Relaxed structures from a DFT study of these cases:
- a Ga vacancy with added H near the interface of pseudomorphic Al0.25Ga0.75N on GaN(0001)
- a Ga vacancy near the interface of pseudomorphic Al0.25Ga0.75N on GaN(0001)

They can include metastable forms and reference structures, such as a clean host or a free molecule. Learned potentials proposed many of the starting structures, and made any amorphous part.

A periodic cell (Al20Ga139HN160, charge +1, net moment 3 μB), relaxed in r2SCAN:
320
Lattice="12.7344 0 0 0 11.0283 0 0 0 25.7721" pbc="T T T"
N -0.001 1.84 0.716
N 3.183 1.838 0.671
N 6.367 1.84 0.718
N 9.55 1.838 0.672
N 1.589 4.594 0.717
N 4.776 4.594 0.717
N 7.957 4.594 0.717
N 11.143 4.594 0.717
N -0.001 7.352 0.671
N 3.183 7.354 0.717
N 6.367 7.352 0.671
N 9.55 7.354 0.716
N 1.593 10.108 0.716
N 4.773 10.108 0.717
N 7.96 10.108 0.717
N 11.14 10.108 0.717
Ga 1.596 0.922 1.343
Ga 4.769 0.922 1.344
Ga 7.963 0.922 1.345
Ga 11.137 0.922 1.344
Ga 3.182 3.67 1.344
Ga 9.55 3.67 1.344
Ga 1.586 6.436 1.344
Ga 4.78 6.436 1.344
Ga 7.953 6.436 1.344
Ga 11.147 6.436 1.344
Ga -0.001 9.184 1.343
Ga 6.366 9.184 1.344
Ga -0.001 3.676 1.355
Ga 6.366 3.676 1.356
Ga 3.182 9.19 1.355
Ga 9.55 9.19 1.356
N 1.593 0.92 3.296
N 4.772 0.92 3.297
N 7.96 0.92 3.298
N 11.14 0.92 3.297
N -0.001 3.676 3.304
N 3.183 3.674 3.297
N 6.366 3.676 3.305
N 9.55 3.674 3.297
N 1.589 6.434 3.297
N 4.776 6.434 3.297
N 7.956 6.434 3.298
N 11.143 6.434 3.297
N -0.001 9.188 3.297
N 3.183 9.19 3.304
N 6.366 9.188 3.297
N 9.55 9.19 3.305
Ga -0.001 1.837 3.934
Ga 3.183 1.838 3.937
Ga 6.366 1.837 3.934
Ga 9.55 1.838 3.937
Ga 1.592 4.596 3.933
Ga 4.774 4.596 3.934
Ga 7.959 4.596 3.934
Ga 11.141 4.596 3.934
Ga -0.001 7.352 3.937
Ga 3.183 7.351 3.934
Ga 6.366 7.352 3.938
Ga 9.55 7.351 3.934
Ga 1.59 10.11 3.933
Ga 4.775 10.11 3.934
Ga 7.957 10.11 3.934
Ga 11.143 10.11 3.934
N -0.001 1.838 5.888
N 3.183 1.838 5.89
N 6.366 1.838 5.889
N 9.55 1.839 5.891
N 1.591 4.595 5.888
N 4.774 4.596 5.889
N 7.959 4.596 5.89
N 11.141 4.596 5.889
N -0.001 7.352 5.891
N 3.183 7.352 5.889
N 6.367 7.352 5.892
N 9.55 7.352 5.89
N 1.591 10.11 5.888
N 4.775 10.11 5.889
N 7.958 10.11 5.889
N 11.142 10.11 5.889
Ga 1.59 0.919 6.522
Ga 4.774 0.92 6.522
Ga 7.958 0.92 6.521
Ga 11.142 0.919 6.522
Ga -0.001 3.676 6.522
Ga 3.182 3.676 6.522
Ga 6.366 3.676 6.522
Ga 9.55 3.677 6.523
Ga 1.591 6.433 6.521
Ga 4.774 6.433 6.523
Ga 7.958 6.433 6.523
Ga 11.142 6.433 6.523
Ga -0.001 9.191 6.522
Ga 3.182 9.191 6.521
Ga 6.366 9.191 6.522
Ga 9.55 9.191 6.522
N 1.59 0.919 8.479
N 4.774 0.92 8.478
N 7.958 0.921 8.478
N 11.142 0.92 8.479
N -0.001 3.676 8.48
N 3.182 3.676 8.478
N 6.367 3.677 8.482
N 9.549 3.677 8.48
N 1.591 6.433 8.477
N 4.774 6.434 8.48
N 7.958 6.434 8.482
N 11.141 6.433 8.48
N -0.001 9.191 8.478
N 3.182 9.191 8.479
N 6.365 9.191 8.48
N 9.55 9.191 8.481
Ga 0 1.837 9.111
Ga 3.182 1.838 9.109
Ga 6.366 1.837 9.11
Ga 9.55 1.838 9.108
Ga 1.592 4.596 9.111
Ga 4.772 4.594 9.108
Ga 7.959 4.596 9.111
Ga 11.142 4.595 9.109
Ga 0 7.353 9.107
Ga 3.181 7.353 9.108
Ga 6.366 7.353 9.107
Ga 9.551 7.352 9.109
Ga 1.59 10.111 9.111
Ga 4.773 10.112 9.108
Ga 7.957 10.112 9.106
Ga 11.145 10.111 9.109
N 0 1.836 11.071
N 3.182 1.838 11.065
N 6.366 1.836 11.071
N 9.55 1.839 11.066
N 1.593 4.597 11.07
N 4.771 4.594 11.067
N 7.96 4.598 11.076
N 11.141 4.595 11.068
N 0.001 7.354 11.063
N 3.18 7.352 11.067
N 6.366 7.354 11.069
N 9.551 7.351 11.073
N 1.589 10.111 11.071
N 4.773 10.113 11.067
N 7.957 10.115 11.065
N 11.146 10.113 11.069
Ga 1.592 0.919 11.704
Ga 4.771 0.922 11.702
Ga 7.96 0.923 11.703
Ga 11.142 0.921 11.703
Ga 0.001 3.675 11.692
Ga 3.18 3.673 11.703
Ga 6.362 3.675 11.689
Ga 9.553 3.673 11.7
Ga 1.589 6.434 11.701
Ga 4.768 6.431 11.689
Ga 7.957 6.436 11.692
Ga 11.149 6.431 11.693
Ga 0 9.189 11.703
Ga 3.181 9.191 11.691
Ga 6.365 9.198 11.689
Ga 9.551 9.198 11.682
N -0.001 3.675 13.644
N 6.364 3.677 13.644
N 3.184 9.189 13.645
N 9.548 9.198 13.634
N 1.622 0.936 13.668
N 4.743 0.938 13.667
N 7.989 0.94 13.669
N 11.111 0.939 13.668
N 3.182 3.64 13.668
N 9.55 3.641 13.668
N 1.56 6.45 13.666
N 4.798 6.446 13.652
N 11.177 6.446 13.657
N 7.928 6.451 13.685
N 6.367 9.166 13.653
N 12.732 9.154 13.668
Al 6.356 7.359 14.207
Ga 9.554 7.355 14.237
Ga 0.002 1.838 14.279
Al 3.181 1.837 14.267
Ga 6.364 1.837 14.277
Al 9.552 1.837 14.266
Ga 1.591 4.595 14.278
Ga 4.771 4.594 14.276
Ga 7.958 4.59 14.253
Ga 11.145 4.594 14.274
Al 0 7.353 14.262
Ga 3.181 7.352 14.274
Ga 1.591 10.109 14.28
Ga 4.773 10.112 14.275
Ga 7.958 10.113 14.274
Ga 11.143 10.112 14.276
N 6.165 7.469 16.092
N 3.181 1.836 16.165
N 9.551 1.84 16.165
N 0.004 1.874 16.239
N 6.364 1.874 16.24
N 7.925 4.509 16.223
N 1.56 4.576 16.24
N 4.8 4.573 16.24
N 11.177 4.572 16.24
N 0.011 7.354 16.163
N 3.176 7.386 16.237
N 9.766 7.512 16.163
N 1.624 10.09 16.24
N 4.741 10.098 16.238
N 7.989 10.103 16.241
N 11.121 10.104 16.238
H 7.946 5.481 16.541
Ga 1.598 0.919 16.847
Ga 4.763 0.928 16.848
Ga 11.145 0.934 16.848
Al 0.008 3.67 16.843
Ga 3.174 3.662 16.848
Ga 1.588 6.428 16.85
Ga 0.004 9.186 16.847
Al 3.182 9.19 16.842
Ga 7.963 0.936 16.85
Al 6.334 3.658 16.855
Ga 9.579 3.653 16.858
Ga 4.745 6.406 16.869
Ga 11.191 6.407 16.866
Ga 6.375 9.229 16.87
Al 9.551 9.255 16.866
N -0.001 3.676 18.734
N 6.361 3.672 18.738
N 3.183 9.189 18.733
N 9.548 9.2 18.742
N 1.624 0.938 18.803
N 4.739 0.94 18.803
N 7.991 0.939 18.806
N 11.111 0.939 18.803
N 3.182 3.638 18.804
N 9.555 3.632 18.805
N 1.558 6.449 18.803
N 4.799 6.448 18.809
N 11.183 6.447 18.807
N -0.001 9.15 18.803
N 6.364 9.162 18.81
N 7.928 6.447 19.04
Ga 0.003 1.845 19.416
Al 3.18 1.838 19.413
Ga 6.362 1.836 19.42
Al 9.554 1.83 19.417
Ga 7.954 4.541 19.428
Ga 1.585 4.59 19.417
Ga 4.775 4.587 19.426
Ga 11.153 4.586 19.425
Al 0.008 7.354 19.416
Ga 3.171 7.362 19.419
Al 6.317 7.38 19.425
Ga 9.591 7.381 19.417
Ga 1.597 10.107 19.414
Ga 4.757 10.114 19.419
Ga 7.963 10.112 19.43
Ga 11.147 10.113 19.42
N 3.183 1.837 21.299
N 9.551 1.836 21.301
N 0.001 7.352 21.3
N 6.36 7.356 21.307
N 0 1.876 21.369
N 6.365 1.874 21.371
N 1.558 4.575 21.369
N 4.807 4.574 21.374
N 7.926 4.567 21.381
N 11.175 4.575 21.373
N 3.182 7.389 21.37
N 9.556 7.393 21.374
N 1.624 10.089 21.367
N 4.741 10.09 21.37
N 7.991 10.092 21.375
N 11.111 10.091 21.37
Ga 1.598 0.922 21.98
Ga 4.765 0.923 21.983
Ga 7.965 0.926 21.985
Ga 11.138 0.923 21.982
Al 0.002 3.674 21.982
Ga 3.179 3.665 21.983
Al 6.36 3.671 21.987
Ga 9.557 3.663 21.988
Ga 1.584 6.435 21.983
Ga 4.774 6.432 21.987
Ga 7.952 6.436 21.98
Ga 11.155 6.434 21.985
Ga 0.001 9.182 21.981
Al 3.181 9.19 21.981
Ga 6.365 9.191 21.987
Al 9.552 9.197 21.985
N 1.626 0.939 23.931
N 4.74 0.939 23.933
N 7.993 0.939 23.934
N 11.107 0.939 23.933
N 3.182 3.635 23.933
N 9.55 3.635 23.935
N -0.001 3.675 23.869
N 6.366 3.675 23.872
N 1.556 6.452 23.932
N 4.809 6.452 23.934
N 7.924 6.453 23.929
N 11.177 6.453 23.933
N -0.001 9.149 23.932
N 3.183 9.19 23.869
N 6.366 9.15 23.934
N 9.55 9.19 23.87
Ga 0 1.842 24.54
Al 3.182 1.837 24.549
Ga 6.366 1.841 24.543
Ga 1.587 4.592 24.541
Ga 4.777 4.591 24.542
Ga 7.954 4.592 24.541
Ga 11.147 4.592 24.542
Al 0 7.353 24.549
Ga 3.182 7.357 24.541
Al 6.367 7.352 24.549
Ga 9.55 7.356 24.541
Ga 1.595 10.107 24.54
Ga 4.769 10.107 24.542
Ga 7.963 10.107 24.542
Ga 11.139 10.107 24.541
Al 9.551 1.837 24.551

A periodic cell (Al20Ga139HN160, net moment 2 μB), relaxed in r2SCAN:
320
Lattice="12.7344 0 0 0 11.0283 0 0 0 25.7721" pbc="T T T"
N 3.182 1.838 0.67
N 6.365 1.84 0.714
N 9.549 1.838 0.669
N 12.733 1.84 0.715
N 1.588 4.594 0.715
N 4.775 4.594 0.714
N 7.956 4.595 0.711
N 11.142 4.594 0.714
N 3.182 7.354 0.715
N 6.366 7.352 0.666
N 9.549 7.354 0.712
N 12.732 7.352 0.669
N 1.592 10.108 0.715
N 4.772 10.108 0.715
N 7.959 10.108 0.714
N 11.139 10.108 0.714
Ga 1.595 0.922 1.34
Ga 4.769 0.922 1.339
Ga 7.962 0.922 1.339
Ga 11.136 0.922 1.339
Ga 3.182 3.67 1.339
Ga 6.366 3.677 1.35
Ga 9.548 3.671 1.338
Ga 1.585 6.436 1.34
Ga 4.779 6.436 1.338
Ga 7.952 6.436 1.338
Ga 11.145 6.437 1.338
Ga 6.365 9.184 1.338
Ga 12.732 9.184 1.34
Ga 12.732 3.676 1.351
Ga 3.182 9.19 1.351
Ga 9.549 9.19 1.35
N 1.592 0.921 3.295
N 4.772 0.921 3.295
N 7.959 0.921 3.294
N 11.139 0.921 3.295
N 3.182 3.675 3.295
N 6.366 3.677 3.301
N 9.549 3.675 3.294
N 12.733 3.677 3.302
N 1.588 6.435 3.295
N 4.776 6.435 3.294
N 7.956 6.435 3.294
N 11.143 6.435 3.294
N 3.182 9.191 3.302
N 6.366 9.188 3.294
N 9.549 9.191 3.302
N 12.733 9.189 3.295
Ga 3.182 1.839 3.936
Ga 6.366 1.838 3.932
Ga 9.549 1.839 3.935
Ga 12.733 1.838 3.932
Ga 1.591 4.596 3.932
Ga 4.774 4.596 3.932
Ga 7.959 4.596 3.932
Ga 11.14 4.596 3.932
Ga 3.183 7.352 3.932
Ga 6.366 7.353 3.935
Ga 9.549 7.352 3.932
Ga 12.733 7.353 3.936
Ga 1.59 10.11 3.932
Ga 4.775 10.11 3.932
Ga 7.957 10.11 3.932
Ga 11.142 10.11 3.932
N -0.001 1.839 5.887
N 3.183 1.839 5.889
N 6.366 1.839 5.886
N 9.55 1.839 5.888
N 1.591 4.596 5.887
N 4.774 4.596 5.887
N 7.959 4.597 5.887
N 11.142 4.597 5.887
N -0.001 7.353 5.889
N 3.183 7.353 5.887
N 6.367 7.353 5.889
N 9.55 7.353 5.887
N 1.591 10.111 5.887
N 4.775 10.111 5.887
N 7.958 10.111 5.887
N 11.142 10.111 5.887
Ga 1.591 0.92 6.525
Ga 4.775 0.92 6.524
Ga 7.958 0.92 6.524
Ga 11.142 0.92 6.524
Ga -0.001 3.677 6.524
Ga 3.183 3.677 6.524
Ga 6.366 3.677 6.523
Ga 9.55 3.678 6.524
Ga 1.591 6.434 6.524
Ga 4.774 6.434 6.524
Ga 7.959 6.434 6.524
Ga 11.141 6.434 6.524
Ga -0.001 9.192 6.524
Ga 3.183 9.191 6.524
Ga 6.366 9.192 6.524
Ga 9.55 9.191 6.524
N 1.591 0.92 8.479
N 4.775 0.921 8.478
N 7.958 0.921 8.477
N 11.142 0.921 8.479
N 0 3.678 8.48
N 3.182 3.677 8.477
N 6.367 3.677 8.479
N 9.55 3.678 8.478
N 1.592 6.434 8.478
N 4.775 6.435 8.478
N 7.959 6.435 8.478
N 11.142 6.435 8.479
N 0 9.192 8.479
N 3.183 9.192 8.48
N 6.367 9.192 8.479
N 9.551 9.192 8.481
Ga 0 1.838 9.117
Ga 3.183 1.839 9.114
Ga 6.367 1.839 9.116
Ga 9.55 1.84 9.114
Ga 1.593 4.597 9.116
Ga 4.774 4.596 9.114
Ga 7.96 4.597 9.115
Ga 11.141 4.597 9.115
Ga 0 7.354 9.113
Ga 3.183 7.353 9.115
Ga 6.367 7.354 9.113
Ga 9.551 7.353 9.116
Ga 1.591 10.111 9.117
Ga 4.776 10.112 9.116
Ga 7.958 10.113 9.115
Ga 11.144 10.112 9.116
N 0.001 1.837 11.072
N 3.184 1.839 11.067
N 6.367 1.838 11.072
N 9.55 1.841 11.066
N 1.594 4.598 11.072
N 4.772 4.596 11.068
N 7.961 4.599 11.07
N 11.141 4.598 11.07
N 0.002 7.355 11.066
N 3.183 7.352 11.07
N 6.368 7.354 11.066
N 9.552 7.353 11.073
N 1.591 10.112 11.073
N 4.777 10.113 11.071
N 7.958 10.116 11.07
N 11.147 10.114 11.072
Ga 1.594 0.921 11.711
Ga 4.774 0.922 11.713
Ga 7.96 0.925 11.713
Ga 11.14 0.924 11.711
Ga 0 3.678 11.7
Ga 3.184 3.675 11.711
Ga 6.366 3.679 11.7
Ga 9.55 3.678 11.711
Ga 1.592 6.435 11.711
Ga 4.775 6.433 11.705
Ga 7.958 6.435 11.707
Ga 11.147 6.435 11.707
Ga 0.001 9.191 11.71
Ga 3.185 9.191 11.701
Ga 6.368 9.193 11.706
Ga 9.551 9.196 11.696
N 0 3.678 13.647
N 6.364 3.682 13.642
N 3.187 9.19 13.649
N 9.552 9.197 13.644
N 1.622 0.937 13.671
N 4.745 0.938 13.672
N 7.989 0.943 13.674
N 11.11 0.942 13.671
N 3.182 3.64 13.671
N 9.552 3.647 13.666
N 4.805 6.447 13.66
N 1.563 6.452 13.67
N 7.933 6.455 13.672
N 11.177 6.454 13.667
N 0.001 9.157 13.671
N 6.371 9.159 13.663
Ga 0 1.84 14.287
Al 3.183 1.838 14.275
Ga 6.366 1.847 14.292
Al 9.549 1.847 14.278
Ga 1.591 4.596 14.287
Ga 4.775 4.595 14.288
Ga 7.956 4.609 14.304
Ga 11.141 4.596 14.285
Al 6.37 7.348 14.256
Al 0.004 7.354 14.272
Ga 3.188 7.351 14.29
Ga 9.552 7.356 14.261
Ga 1.595 10.109 14.288
Ga 4.78 10.109 14.289
Ga 7.959 10.114 14.286
Ga 11.145 10.115 14.285
N 6.215 7.436 16.123
N 3.178 1.836 16.17
N 9.558 1.835 16.173
N 0.002 1.874 16.244
N 6.353 1.866 16.248
N 7.922 4.426 16.208
N 1.557 4.576 16.244
N 4.793 4.571 16.245
N 11.178 4.578 16.243
N 0.002 7.354 16.167
N 3.174 7.382 16.246
N 9.62 7.433 16.219
N 1.625 10.09 16.245
N 4.742 10.094 16.246
N 7.992 10.101 16.245
N 11.118 10.096 16.243
H 8.79 6.924 16.538
Ga 1.597 0.92 16.85
Ga 7.961 0.937 16.849
Al 0.001 3.673 16.846
Ga 1.584 6.433 16.849
Ga 0.004 9.184 16.849
Al 3.185 9.184 16.845
Ga 4.761 0.921 16.853
Ga 11.142 0.926 16.851
Ga 3.176 3.666 16.851
Al 6.349 3.677 16.857
Ga 9.554 3.681 16.859
Ga 4.776 6.417 16.863
Ga 11.173 6.423 16.855
Ga 6.379 9.196 16.866
Al 9.553 9.227 16.854
N 6.354 3.668 18.745
N 12.732 3.675 18.738
N 3.18 9.188 18.738
N 9.551 9.197 18.738
N 1.622 0.937 18.807
N 4.735 0.937 18.81
N 7.99 0.939 18.808
N 11.111 0.937 18.808
N 3.178 3.636 18.809
N 9.557 3.632 18.811
N 1.554 6.45 18.807
N 4.794 6.447 18.812
N 11.181 6.451 18.805
N -0.001 9.151 18.807
N 6.363 9.162 18.813
N 7.924 6.447 18.98
Ga -0.001 1.845 19.414
Al 3.179 1.838 19.413
Ga 6.362 1.84 19.415
Al 9.551 1.834 19.412
Ga 1.583 4.59 19.414
Ga 4.775 4.589 19.42
Ga 7.95 4.572 19.393
Ga 11.146 4.59 19.416
Al 0.001 7.353 19.413
Ga 3.175 7.358 19.414
Al 6.341 7.362 19.401
Ga 9.565 7.365 19.401
Ga 1.596 10.106 19.412
Ga 4.762 10.109 19.415
Ga 7.963 10.108 19.418
Ga 11.14 10.108 19.415
N 3.18 1.838 21.302
N 9.55 1.835 21.301
N 6.355 7.356 21.3
N 12.733 7.352 21.301
N 6.363 1.872 21.372
N 12.732 1.876 21.371
N 1.556 4.576 21.371
N 4.803 4.574 21.375
N 7.923 4.566 21.37
N 11.174 4.576 21.372
N 3.178 7.39 21.371
N 9.554 7.393 21.37
N 1.622 10.09 21.37
N 4.738 10.09 21.372
N 7.99 10.091 21.373
N 11.109 10.09 21.371
Ga 1.595 0.922 21.976
Ga 4.765 0.922 21.977
Ga 7.963 0.923 21.976
Ga 11.135 0.923 21.976
Ga 3.179 3.667 21.977
Al 6.363 3.673 21.975
Ga 9.548 3.666 21.974
Al 12.732 3.675 21.977
Ga 1.582 6.436 21.977
Ga 4.775 6.435 21.976
Ga 7.948 6.434 21.957
Ga 11.148 6.436 21.976
Al 3.18 9.19 21.977
Ga 6.364 9.185 21.975
Al 9.549 9.192 21.976
Ga 12.733 9.182 21.976
N 1.624 0.939 23.932
N 4.738 0.939 23.933
N 7.992 0.939 23.932
N 11.106 0.939 23.932
N 3.18 3.635 23.933
N 9.549 3.635 23.931
N 6.364 3.675 23.868
N 12.732 3.676 23.869
N 1.554 6.453 23.932
N 4.807 6.453 23.931
N 7.921 6.453 23.922
N 11.175 6.453 23.931
N 12.732 9.149 23.931
N 3.181 9.19 23.869
N 6.365 9.15 23.931
N 9.549 9.19 23.868
Al 3.181 1.838 24.544
Ga 6.365 1.842 24.534
Al 9.549 1.838 24.543
Ga 12.732 1.842 24.535
Ga 1.585 4.593 24.535
Ga 4.777 4.592 24.534
Ga 7.953 4.594 24.53
Ga 11.144 4.592 24.534
Ga 3.181 7.356 24.535
Al 6.366 7.351 24.539
Ga 9.546 7.355 24.53
Al 12.732 7.352 24.544
Ga 1.593 10.107 24.535
Ga 4.769 10.107 24.535
Ga 7.961 10.107 24.534
Ga 11.137 10.107 24.535

A periodic cell (Al20Ga139HN160, charge -1, net moment 1 μB), relaxed in r2SCAN:
320
Lattice="12.7344 0 0 0 11.0283 0 0 0 25.7721" pbc="T T T"
N 3.181 1.839 0.665
N 6.364 1.84 0.708
N 9.548 1.838 0.664
N 12.732 1.84 0.711
N 1.587 4.595 0.71
N 4.774 4.595 0.708
N 7.955 4.595 0.705
N 11.142 4.594 0.709
N 3.181 7.354 0.709
N 6.365 7.352 0.66
N 9.547 7.354 0.706
N 12.732 7.353 0.665
N 1.591 10.109 0.71
N 4.771 10.108 0.709
N 7.958 10.109 0.708
N 11.138 10.108 0.71
Ga 1.594 0.922 1.334
Ga 4.768 0.922 1.333
Ga 7.961 0.922 1.332
Ga 11.134 0.922 1.334
Ga 3.181 3.671 1.333
Ga 6.365 3.677 1.343
Ga 9.547 3.671 1.332
Ga 12.731 3.677 1.346
Ga 1.584 6.437 1.334
Ga 4.778 6.437 1.331
Ga 7.951 6.436 1.331
Ga 11.144 6.437 1.332
Ga 3.181 9.191 1.345
Ga 6.364 9.184 1.331
Ga 9.547 9.19 1.344
Ga 12.732 9.185 1.334
N 1.591 0.921 3.29
N 4.771 0.921 3.289
N 7.958 0.921 3.289
N 11.138 0.921 3.29
N 3.181 3.675 3.289
N 6.365 3.677 3.295
N 9.548 3.675 3.288
N 12.732 3.677 3.298
N 1.587 6.435 3.29
N 4.775 6.435 3.288
N 7.955 6.435 3.288
N 11.142 6.435 3.289
N 3.181 9.191 3.297
N 6.365 9.189 3.288
N 9.548 9.191 3.296
N 12.732 9.189 3.29
Ga 3.182 1.839 3.932
Ga 6.365 1.838 3.928
Ga 9.548 1.839 3.932
Ga 12.732 1.838 3.93
Ga 1.591 4.596 3.929
Ga 4.773 4.596 3.928
Ga 7.957 4.597 3.928
Ga 11.139 4.597 3.928
Ga 3.182 7.352 3.929
Ga 6.365 7.353 3.931
Ga 9.548 7.352 3.928
Ga 12.732 7.353 3.933
Ga 1.589 10.111 3.93
Ga 4.774 10.111 3.928
Ga 7.956 10.11 3.928
Ga 11.141 10.11 3.929
N 3.182 1.839 5.885
N 6.365 1.839 5.881
N 9.549 1.839 5.884
N 12.733 1.839 5.883
N 1.59 4.596 5.883
N 4.773 4.596 5.881
N 7.957 4.597 5.881
N 11.14 4.597 5.882
N 3.182 7.353 5.882
N 6.365 7.354 5.883
N 9.549 7.353 5.881
N 12.732 7.353 5.885
N 1.59 10.111 5.883
N 4.774 10.111 5.882
N 7.957 10.111 5.882
N 11.141 10.111 5.883
Ga 1.59 0.92 6.525
Ga 4.774 0.92 6.525
Ga 7.956 0.92 6.524
Ga 11.14 0.92 6.525
Ga 3.182 3.678 6.524
Ga 6.365 3.677 6.523
Ga 9.548 3.678 6.524
Ga 12.732 3.678 6.524
Ga 1.591 6.434 6.525
Ga 4.773 6.434 6.524
Ga 7.957 6.434 6.523
Ga 11.14 6.434 6.525
Ga 3.182 9.191 6.524
Ga 6.365 9.192 6.524
Ga 9.548 9.191 6.524
Ga 12.732 9.192 6.525
N 1.59 0.92 8.476
N 4.774 0.921 8.475
N 7.957 0.922 8.473
N 11.141 0.921 8.475
N 3.182 3.678 8.475
N 6.366 3.678 8.475
N 9.549 3.678 8.473
N 12.733 3.678 8.477
N 1.591 6.435 8.475
N 4.774 6.435 8.473
N 7.957 6.435 8.472
N 11.14 6.435 8.475
N -0.001 9.192 8.476
N 3.182 9.192 8.477
N 6.366 9.193 8.473
N 9.549 9.192 8.477
Ga 3.183 1.84 9.118
Ga 6.366 1.84 9.121
Ga 9.548 1.841 9.118
Ga 12.733 1.838 9.12
Ga 1.592 4.597 9.12
Ga 4.774 4.598 9.12
Ga 7.958 4.598 9.12
Ga 11.139 4.597 9.119
Ga -0.001 7.353 9.117
Ga 3.183 7.352 9.12
Ga 6.366 7.354 9.118
Ga 9.547 7.352 9.121
Ga 1.591 10.111 9.121
Ga 4.776 10.112 9.121
Ga 7.956 10.113 9.119
Ga 11.142 10.112 9.119
N 0 1.837 11.07
N 3.183 1.84 11.066
N 6.366 1.839 11.069
N 9.549 1.841 11.064
N 1.594 4.598 11.07
N 4.773 4.598 11.066
N 7.96 4.599 11.065
N 11.139 4.598 11.068
N 0 7.354 11.065
N 3.183 7.352 11.069
N 6.367 7.354 11.06
N 9.548 7.351 11.071
N 1.59 10.112 11.072
N 4.777 10.113 11.069
N 7.956 10.116 11.067
N 11.145 10.113 11.07
Ga 1.594 0.922 11.716
Ga 4.775 0.922 11.721
Ga 7.958 0.924 11.72
Ga 11.137 0.924 11.716
Ga 3.186 3.678 11.718
Ga 6.369 3.681 11.713
Ga 9.545 3.679 11.724
Ga 12.733 3.679 11.705
Ga 1.592 6.436 11.718
Ga 4.779 6.436 11.721
Ga 7.95 6.432 11.728
Ga 11.142 6.435 11.714
Ga -0.001 9.19 11.716
Ga 3.186 9.191 11.709
Ga 6.367 9.189 11.72
Ga 9.547 9.194 11.703
N 0 3.677 13.647
N 6.366 3.684 13.643
N 9.549 9.196 13.644
N 1.622 0.936 13.672
N 4.742 0.94 13.672
N 7.988 0.945 13.673
N 11.111 0.938 13.67
N 3.181 3.642 13.671
N 9.553 3.644 13.666
N 4.806 6.45 13.663
N 1.561 6.452 13.672
N 7.924 6.454 13.671
N 11.173 6.453 13.667
N -0.001 9.155 13.671
N 3.185 9.19 13.65
N 6.37 9.163 13.661
Al 3.184 1.841 14.28
Al 9.548 1.847 14.286
Ga 12.733 1.839 14.29
Ga 6.365 1.854 14.302
Ga 1.592 4.596 14.292
Ga 4.782 4.6 14.297
Ga 11.135 4.592 14.29
Ga 3.195 7.349 14.305
Ga 9.536 7.349 14.267
Al -0.001 7.35 14.277
Al 6.37 7.356 14.331
Ga 1.595 10.107 14.292
Ga 4.782 10.108 14.304
Ga 7.952 10.114 14.294
Ga 11.139 10.11 14.29
Ga 7.956 4.61 14.367
N 3.17 1.848 16.171
N 9.57 1.811 16.174
N 0 1.869 16.246
N 7.939 4.452 16.239
N 1.555 4.574 16.247
N 4.801 4.577 16.248
N 11.179 4.569 16.244
N 12.724 7.346 16.17
N 6.269 7.431 16.151
N 9.606 7.425 16.223
N 1.615 10.09 16.248
N 7.983 10.105 16.247
N 11.113 10.082 16.246
N 6.344 1.863 16.253
N 3.159 7.382 16.253
N 4.721 10.117 16.252
H 8.756 6.918 16.506
Ga 1.598 0.922 16.846
Ga 4.757 0.927 16.848
Ga 7.957 0.938 16.839
Ga 11.138 0.915 16.846
Ga 3.188 3.679 16.846
Al 6.391 3.696 16.837
Ga 9.524 3.674 16.837
Al 12.732 3.671 16.843
Ga 1.583 6.435 16.845
Ga 11.154 6.413 16.847
Ga 4.83 6.453 16.834
Al 3.184 9.183 16.839
Ga 6.357 9.161 16.837
Al 9.535 9.219 16.847
Ga 12.732 9.175 16.846
N 6.353 3.668 18.743
N 12.732 3.673 18.739
N 3.176 9.189 18.738
N 9.548 9.198 18.738
N 1.621 0.937 18.809
N 4.73 0.942 18.813
N 7.989 0.941 18.808
N 11.112 0.932 18.809
N 3.177 3.639 18.809
N 9.562 3.625 18.811
N 1.55 6.448 18.808
N 4.791 6.449 18.81
N 11.179 6.448 18.805
N 12.731 9.148 18.808
N 6.356 9.171 18.812
N 7.928 6.451 19.025
Al 3.178 1.842 19.407
Ga 6.359 1.843 19.402
Al 9.551 1.833 19.403
Ga 12.732 1.843 19.407
Ga 1.583 4.59 19.406
Ga 4.779 4.595 19.401
Ga 7.953 4.561 19.37
Ga 11.142 4.585 19.405
Al 0 7.349 19.407
Ga 3.176 7.355 19.399
Al 6.33 7.372 19.382
Ga 9.575 7.372 19.401
Ga 1.595 10.105 19.405
Ga 4.761 10.112 19.403
Ga 7.953 10.11 19.403
Ga 11.137 10.107 19.408
N 3.178 1.839 21.301
N 9.55 1.833 21.299
N 6.355 7.358 21.294
N 12.731 7.352 21.299
N 6.362 1.872 21.369
N 12.732 1.876 21.37
N 1.554 4.576 21.37
N 4.803 4.575 21.37
N 7.924 4.566 21.364
N 11.174 4.576 21.37
N 3.176 7.391 21.368
N 9.556 7.394 21.372
N 1.62 10.091 21.369
N 4.734 10.092 21.37
N 7.989 10.091 21.369
N 11.108 10.09 21.37
Ga 7.946 6.433 21.945
Ga 1.595 0.922 21.968
Ga 4.764 0.923 21.966
Ga 7.961 0.923 21.965
Ga 11.134 0.922 21.968
Ga 3.18 3.67 21.967
Al 6.363 3.674 21.963
Ga 9.547 3.667 21.962
Al 12.731 3.676 21.97
Ga 1.582 6.436 21.967
Ga 4.775 6.436 21.962
Ga 11.148 6.434 21.969
Al 3.179 9.189 21.968
Ga 6.362 9.186 21.962
Al 9.547 9.194 21.97
Ga 12.731 9.182 21.968
N 1.623 0.939 23.929
N 4.736 0.94 23.928
N 7.991 0.94 23.928
N 11.105 0.939 23.929
N 3.18 3.636 23.929
N 9.548 3.635 23.926
N 6.363 3.676 23.862
N 12.731 3.676 23.866
N 1.553 6.453 23.928
N 4.806 6.454 23.925
N 7.92 6.453 23.916
N 11.175 6.453 23.929
N 12.731 9.149 23.929
N 3.179 9.19 23.865
N 6.364 9.151 23.926
N 9.548 9.191 23.865
Al 3.18 1.838 24.536
Ga 6.364 1.843 24.524
Al 9.547 1.838 24.535
Ga 12.731 1.842 24.528
Ga 1.585 4.593 24.527
Ga 4.776 4.593 24.524
Ga 7.952 4.595 24.52
Ga 11.142 4.592 24.526
Ga 3.181 7.356 24.526
Al 6.365 7.352 24.529
Ga 9.545 7.355 24.521
Al 12.731 7.352 24.537
Ga 1.592 10.107 24.527
Ga 4.768 10.107 24.525
Ga 7.958 10.108 24.525
Ga 11.136 10.107 24.527
